At the r2SCAN level, a N–N defect pair (Nᵢ–Nᵢ) in monoclinic HfO₂ in P2₁/c (q = -1, point group Ci) shows a nitrogen–nitrogen bond distance in the defect centre of 1.155 Å and a total spin magnetic moment of 1 μB.